| formula | case | functional | Wiberg bond index (WBI) for the Mo-N bond to the departing group | intrinsic atomic orbital (IAO) charge on the Mo center [e] | IAO charge on the leaving N [e] | Wiberg index of the Mo–F bond just formed |
|---|---|---|---|---|---|---|
| intermediate, Mo-N cleavage in MoO2(OH)-NHMoO2OH by HF (aq), oxidized Mo-nitride surface cluster model | 3 further explicit waters, etchant at 1 mol/L, a path on which the metal first binds the new group; at this point: with the bond whole and a new group other than water on the metal | ωB97M-V/SMD//B3LYP-D4 | 0.46 | 1.90 | -0.93 | 0.61 |